Task: estimate the r²SCAN+rVV10//rev-vdW-DF2 result for the reaction BCl* → B* + Cl* on Rh(100) (remark: the same calculation in rev-vdW-DF2 missed its lab check; the saddle has no imaginary mode on a rigid slab).
Answer: activation barrier from the adsorbed reactant 0.16 eV